Formula, System, Theory, Remark, Energy to transfer the solute from a substitutional site in bulk NiAl to its most stable site on either fracture surface [eV]
W substituting for Ni at the Σ3 (111)[1-10] symmetric tilt grain boundary in CsCl-type NiAl, one solute atom per 0.57 nm², DFT-r2SCAN, not checked against measurements; the fracture surfaces are metastable, -0.62